Formula; Symmetry; System; Functional; Remark; Result
Cs2MoF6; No. 164; Ba-for-Cs substitution, 1 in 6; r2SCAN+D3(BJ); -; theoretical max. energy gap near EF 3.869 eV
(110)-oriented MoRh2Zn surface; No. 123; 3.9 Å film; HSE06 hybrid DFT; doubtful: the k-mesh, or the interpolation on it, may be too coarse; work function Φ 4.65 eV